DFT results

[r2SCAN+rVV10] single boron adatom supported on monolayer HfS2 in the 1T phase (remark: this method missed its lab check on barriers; may depend on the cell and k-mesh): adatom migration barrier for hopping in the most favourable direction = 0.433 eV